First-principles data

At the DFT-r2SCAN level, hexagonal CaIrO3 (calcium iridate) in P6_322 (+1% biaxial strain in the (0001) plane) shows a strain normal to the (0001) plane of -0.547 %.

According to MACE-MPA-0 (machine-learned potential), monoclinic Ga5InAl2As7Sb in Pm (+1% uniaxial strain along [001], other dimensions held) has an energy relative to the unstrained cell of 0.863 meV/atom and a uniaxial stress, positive in tension of 1.093 GPa.

According to vdW-DF-C09, cubic ZnNbF6 (zinc niobium fluoride) in Fm-3m (-0.5% biaxial strain in the (001) plane) has a calculated band gap of 0.00 eV.

According to PET-OMat-S (machine-learned potential), RuPd2Pt6 in Immm has a volume of 15.3 Å³ per atom.

According to WC, trigonal Pt-In compound Pt2In3 in P-3m1 (-4.5% uniaxial strain along [0001], other dimensions held) has a density of states within about 0.2 eV of the Fermi level of 0.233 states/eV per atom.

According to PET-OMat-S (machine-learned potential), orthorhombic W-Ru-Pt compound WRu2Pt in Amm2 (-3% biaxial strain in the (001) plane) has a volume of 14.3 Å³ per atom.

According to HSE12s, GGG (gadolinium gallium garnet) has a net magnetic moment of 1.05 μB per atom.

At the DFT-r2SCAN level, Hf3Zr2C4N in R3m shows a formation energy of -1.31 eV per atom.